Computed values

DFT (PBEsol) predicts that orthorhombic YRhC2 in Amm2, #38 (remark: without LO-TO splitting) has a top optical phonon of 1404 cm⁻¹.